DFT results

Q: What does WC give for L12 ScPt3?
A: The density of electronic states g(E) within roughly 0.2 eV on either side of the Fermi level is 0.667 states/eV per atom.